Computed values

Compound; System; Method; Remark; Result
SiMe4 adsorbed on Si0.5Ge0.5(100)-(2×1), with one Cl on each dimer atom; coverage 0.82 per nm², intact; r2SCAN+rVV10; "not checked against measurements; one random arrangement of the alloy"; binding energy to the surface (negative if bound) -0.29 eV
perovskite SrTiO3 supercell of 4 formula units with 2 Sr replaced by La and another 1 Sr removed; lowest arrangement found, stress-free, space group Amm2, pseudocubic axes a ≤ b ≤ c, single domain at 0 K and fixed strain; PBEsol; "the same calculation in r2SCAN+rVV10 missed its lab check; a very soft mode makes the permittivity uncertain along one axis; the cell is polar, so this may be a frozen ferroelectric's response; omits the quantum motion that keeps real SrTiO3 non-polar"; "average static dielectric constant 205; static dielectric constant along a 358; static dielectric tensor component εbb 110; static dielectric tensor component εcc 147"
Y-substituted wurtzite AlN (33.3% cation-site substitution); (0001) film at -3% biaxial strain, one quasi-random Al32Y16N48 cell; HSE06 on r2SCAN+rVV10 geometries; this method missed its lab check; calculated energy band gap (counting any defect levels) 3.98 eV
bond scission of adsorbed CH2C(C)O that gives CHC(C)O* and H* on molybdenum (111); -; optB88-vdW//rev-vdW-DF2; not checked against measurements; reaction energy for separately adsorbed reactants and products 0.00 eV